Simulation summary

With hybrid DFT (HSE06), we obtain for NiPd<sub>5</sub> [Cmmm, no. 65] a computed band gap of 0.00 eV.
Calculations on C<sub>4</sub>H<sub>2</sub>N<sub>2</sub>O<sub>2</sub>STl<sub>2</sub> [P2<sub>1</sub>/c, no. 14] with hybrid DFT (HSE06) yield a computed band gap of 3.21 eV.
With hybrid DFT (HSE06), we obtain for Li2BaHfCl8 [C2/m] a computed band gap of 4.79 eV.
With DFT (r2SCAN), we obtain for FrCuF4 [P4/mbm] a computed band gap of 1.53 eV.
Calculations on Pd<sub>2</sub>IrSe<sub>2</sub> [Ibam, no. 72] with hybrid DFT (HSE06) yield a computed band gap of 0.00 eV.
With DFT (r2SCAN), we obtain for Ba<sub>2</sub>AuZn<sub>4</sub>Ga<sub>3</sub> [P-4m2, no. 115] a computed band gap of 0.00 eV.
Calculations on La<sub>2</sub>CuPtO<sub>6</sub> [C2/m, no. 12] with r2SCAN+U yield a computed band gap of 1.26 eV.
Calculations on Na<sub>2</sub>PtSe<sub>3</sub> [C2/m, no. 12] with DFT (r2SCAN) yield a computed band gap of 0.96 eV.
Calculations on C<sub>16</sub>H<sub>14</sub>CdN<sub>6</sub> [P2<sub>1</sub>/c, no. 14] with hybrid DFT (HSE06) yield a computed band gap of 2.90 eV.
Calculations on Lu3AuO6 [P-1] with hybrid DFT (HSE06) yield a computed band gap of 3.53 eV.
Calculations on Cs<sub>4</sub>NpF<sub>10</sub> [I4/m, no. 87] with hybrid DFT (HSE06) yield a computed band gap of 1.70 eV.
Calculations on CePa<sub>2</sub>O<sub>7</sub> [R-3m, no. 166] with hybrid DFT (HSE06) yield a computed band gap of 2.94 eV.
With hybrid DFT (HSE06), we obtain for RbMnBr<sub>3</sub> [P6<sub>3</sub>cm, no. 185] a computed band gap of 4.74 eV.
Calculations on LiTl<sub>2</sub>PuBr<sub>6</sub> [P2<sub>1</sub>/c, no. 14] with r2SCAN+U yield a computed band gap of 1.99 eV.
Calculations on Nd10S19 [P42/n] with hybrid DFT (HSE06) (remark: 4f levels left out) yield a computed band gap of 1.19 eV.
With r2SCAN+rVV10, we obtain for C22H32N2O11 [P1] a computed band gap of 4.65 eV.